When C4O2Se4 (space group P21/c) (on the lattice of C4O2S4) is calculated with HSE06+D3, the mean NN distance is 1.498 Å and the average distance from the Se site to its 2 nearest neighbors is 1.893 Å.
We ran DFT-PBEsol on Fe5Ge (space group P-3m1) (+1% biaxial strain in the (11-20) plane, other dimensions held) and found that its mean NN distance is 2.430 Å, its shortest Fe–X distance (X in the first shell) is 2.419 Å and its d_max from Fe to its first coordination shell is 2.895 Å.
We ran DFT (r2SCAN) on 9R-barium ruthenium trioxide (space group R-3m, rhombohedral) (+1.5% uniaxial strain along [1-100], other dimensions held) and found that its mean NN distance is 2.172 Å, its shortest O–X distance (X in the first shell) is 1.979 Å and its d_max from O to its first coordination shell is 2.011 Å.
We ran DFT (r2SCAN) on C2 Ga1 W3 (space group P63/mmc, hexagonal) (on the lattice of Ta3GaC2) and found that its mean NN distance is 2.271 Å and its mean distance between the W site and its first-shell neighbors is 2.174 Å.
We ran DFT (r2SCAN) on C4 Ti2 V1 Zr1 (space group C2/m, monoclinic) (-3.6% biaxial strain in the (001) plane, other dimensions held) and found that its mean NN distance is 2.097 Å, its shortest C–X distance (X in the first shell) is 2.081 Å and its d_max from C to its first coordination shell is 2.262 Å.
We ran DFT-PBEsol on Au5 Bi2 In2 (space group P-3m1, trigonal) (on the lattice of Au5In2Sb2) and found that its mean NN distance is 2.787 Å and its average distance from the Bi site to its 6 nearest neighbors is 2.888 Å.
We ran DFT (r2SCAN) on Al4 As4 Ga1 P1 (space group Imm2, orthorhombic) (on the lattice of InAl4PAs4) and found that its mean NN distance is 2.470 Å and its average distance from the Ga site to its 4 nearest neighbors is 2.489 Å.
We ran hybrid DFT (HSE06) on scheelite-type strontium tungsten oxide (-3.6% biaxial strain in the (110) plane, other dimensions held) and found that its mean NN distance is 1.900 Å, its shortest Sr–X distance (X in the first shell) is 2.500 Å and its d_max from Sr to its first coordination shell is 2.601 Å.